tetragonal Y2Sc2Ge2N (I4/mmm, No. 139) was studied in LDA, where its atomic volume equals 18.9 Å³ per atom.